Simulation summary

crystal	symmetry	system	method	remark	result
CdAg6Mg5	Immm	-	HISS	-	density of states within about 0.4 eV of the Fermi level 0.235 states/eV per atom
PuAl3	Pm-3m	+3% biaxial strain in the (001) plane	rVV10	doubtful: the result may have an error that comes from the set-up or the analysis	largest spin moment on one atom 4.905 μB
NdCuSn3	I4mm	-	DFT (PBEsol)	not the ground state; doubtful: the run may have ended in a false, metastable or unconverged electronic or spin state	formation energy -0.3 eV/atom
Pt2Co9Fe	P3m1	(11-20) plane strained biaxially by +1%	HSE06 hybrid DFT	doubtful: the cells may be in different spin or electronic states, so their differences needn't come from the stated change	net magnetic moment 1.8 μB/atom
AgZrGe	I4/mmm	same cell size and shape as ZrCuGe	HSE06 hybrid DFT	-	theoretical band gap 0.0 eV
ZnCa2S3	P-3m1	-	MACE-MPA-0 (machine-learned potential)	without LO-TO splitting	highest zone-center phonon frequency 327 cm-1
CoCa2O3Br	P4/nmm	-	r²SCAN+D3(BJ)	-	theoretical smallest direct gap 0.871 eV
Cd2Pb3Se2Te3	Immm	-	r2SCAN meta-GGA	-	hole mass (harmonic mean over directions) 0.336 m_e